[r²SCAN] (111) monoclinic NOTi4 surface [P2/m, no. 10]: work function = 3.98 eV